Simulation summary

## As (Pm-3m)
DFT (r2SCAN) results
electronic density of states near the Fermi level (within about 0.2 eV): 0.399 states/eV per atom
mean Fermi speed: 16.43 10⁵ m/s

## IrPtS2Te2 (Cm), -0.75% biaxial strain in the (001) plane
DFT (LDA) results
electronic density of states near the Fermi level (within about 0.2 eV): 0.276 states/eV per atom
ΔE vs. the undeformed cell: 0.821 meV per atom
avg. in-plane stress (+ = tension): -0.943 GPa

## TiVWGe6 (titanium vanadium tungsten germanide) (P2, No. 3), ε_[010] = +1.2%, uniaxial
DFT (r2SCAN) results
electronic density of states near the Fermi level (within about 0.2 eV): 0.445 states/eV per atom

## Hf3TiN4 (Pm-3m), +3% biaxial strain in the (001) plane, other dimensions held
DFT-PBE results
electronic density of states near the Fermi level (within about 0.2 eV): 0.428 states/eV per atom
ΔE vs. the undeformed cell: 36.89 meV per atom
avg. in-plane stress (+ = tension): 16.64 GPa

## WC-type NbN (P-6m2), -2.4% biaxial strain in the (10-10) plane
DFT-PBEsol results
electronic density of states near the Fermi level (within about 0.2 eV): 0.126 states/eV per atom
avg. in-plane stress (+ = tension): -19.54 GPa

## intermetallic Cu6Ir3Pt (P-6m2, No. 187), at a pressure of 2 GPa
DFT-PBEsol results
electronic density of states near the Fermi level (within about 0.2 eV): 0.935 states/eV per atom

## Mo2CoNiSi2 (molybdenum cobalt nickel silicide) (R-3m, No. 166), ε_[11-20] = +1.5%, uniaxial
DFT (LDA) results
electronic density of states near the Fermi level (within about 0.2 eV): 0.659 states/eV per atom

## ordered Nb0.5Ta0.5Al3 (C2/m, No. 12), +2% biaxial strain parallel to (001)
r2SCAN+rVV10 results
electronic density of states near the Fermi level (within about 0.2 eV): 0.129 states/eV per atom

## La2RuAlO6 (lanthanum ruthenium aluminum oxide) (I4/m, No. 87)
revTPSS results
electronic density of states near the Fermi level (within about 0.2 eV): 0.408 states/eV per atom
spin polarization near the Fermi level: -93.28 %
largest on-site spin moment: 0.726 μ_B

## NbTi3C4 (Pmmm), +2.4% biaxial strain in the (001) plane, other dimensions held
DFT-PBEsol results
remark: doubtful: the k-mesh, or the interpolation on it, may be too coarse
electronic density of states near the Fermi level (within about 0.2 eV): 0.258 states/eV per atom

## intermetallic Ni3Ru (R-3m, No. 166)
r2SCAN+rVV10 results
electronic density of states near the Fermi level (within about 0.2 eV): 1.408 states/eV per atom
mean Fermi speed: 2.916 10⁵ m/s
spin polarization near the Fermi level: -32.91 %
largest on-site spin moment: 0.854 μ_B

## ZrMoMn2Ru4 (R-3m), +1.5% biaxial strain in the (0001) plane
DFT (LDA) results
electronic density of states near the Fermi level (within about 0.2 eV): 0.777 states/eV per atom
spin polarization near the Fermi level: 54.53 %
largest on-site spin moment: 3.237 μ_B

## GaCsOSe (Pmm2, No. 25), at a pressure of 1 GPa
DFT (LDA) results
electronic density of states near the Fermi level (within about 0.2 eV): 0.236 states/eV per atom
mean Fermi speed: 3.500 10⁵ m/s

## GaSe (P63/mmc)
DFT-PBE results
electronic density of states near the Fermi level (within about 0.2 eV): 0.302 states/eV per atom

## ZrVS2Se2 (P-3m1, No. 164)
PBE+D3(BJ) results
electronic density of states near the Fermi level (within about 0.2 eV): 0.422 states/eV per atom
spin polarization near the Fermi level: 63.20 %
largest on-site spin moment: 1.192 μ_B

## VSe2, sheet, on the lattice of TaSe2
PW91 results
remark: doubtful
electronic density of states near the Fermi level (within about 0.2 eV): 0.475 states/eV per atom
spin polarization near the Fermi level: 69.46 %